Calculated properties

Crystal, Space group, Theory, Result
ScGaTe3, Pnma, G0W0@r2SCAN (with r2SCAN's spin-orbit coupling added), "calculated min. direct gap (G0W0, incl. SOC) 1.48 eV; calculated Eg,dir − Eg (G0W0+SOC) 0.00 eV"
rubidium cadmium arsenide RbCdAs, #129, r2SCAN+rVV10, mass density 5.24 g/cm³; energy above the convex hull of competing phases -97 meV per atom; atomization energy per atom 2.28 eV/atom
GaTaW₈Se₆S₁₂, #194, HSE06, calculated minimum direct energy gap 1.92 eV
Hf₂ZrOs₄Ir₂Al₂Si, #164, r2SCAN, mass density 15.17 g/cm³; energy above the convex hull of competing phases 95 meV per atom; atomization energy per atom 7.16 eV/atom